First-principles data

* CuCl2 (P4/mmm): DFT (LDA) Fermi-surface average of vF 4.164 10⁵ m/s
* In8Se7S (Cm): PBE+D3(BJ) ΔEf -0.5 eV per atom
* Li2CdPb (Fm-3m): DFT (PBEsol) near-Fermi-level density of states (DOS, window half-width ≈ 0.2 eV) 0.323 states/eV per atom, Fermi-surface average of vF 10.55 10⁵ m/s
* Rb2AgCrF6 (Fm-3m), uniaxially strained by -3% along [110]: DFT (LDA) net magnetic moment μ 0.3 μB per atom